{"formula": "triclinic Ru4Al7Sb", "sg": "#1", "case": "intermediate pair", "xc": "r²SCAN", "remark": "doubtful: the cells may differ in a second way, such as a distortion that only some of them made, so their differences needn't come from the stated change", "pair interaction energy E_int (negative values indicate attraction) [eV]": -0.570}
{"formula": "tetragonal Np2Rh2In", "sg": "#127", "xc": "PBEsol+SOC", "density of electronic states g(E) within roughly 0.2 eV on either side of the Fermi level [states/eV per atom]": 2.225, "highest spin moment of any atom [μ_B]": 2.794, "maximum absolute m_orb over all atomic sites [μ_B]": 2.661}
{"formula": "Li7AuN2", "sg": "Cmmm", "case": "C substituting for N, 1 in 12", "xc": "PBEsol", "calculated E_gap (HOMO-LUMO) [eV]": 0.000}
{"formula": "In4PAsSb2", "sg": "I-42m", "case": "neutral As-on-Sb antisite, 32-atom cell", "xc": "HISS", "calculated largest spacing between adjacent energy levels near the Fermi level [eV]": 0.562, "calculated E_gap (HOMO-LUMO) [eV]": 0.562}
{"formula": "ilmenite-type LiNbO3", "case": "In_Nb center, substitution level 1/8", "xc": "AM05", "net spin magnetic moment per cell [μ_B]": 2, "highest spin moment of any atom [μ_B]": 0.465}
{"formula": "Ti3Ni5", "sg": "Amm2", "xc": "PBEsol", "E_f [eV atom⁻¹]": -0.38}
{"formula": "InAl4PSb4", "sg": "I-4", "case": "(100) surface, 9.6 Å film", "xc": "HSE06", "valence band maximum below the vacuum level [eV]": 5.26}
{"formula": "CuO", "sg": "P42/mmc", "case": "Bi substituting for Cu, 1 in 16", "xc": "HSE06", "substitution energy E_sub [eV]": 0.13}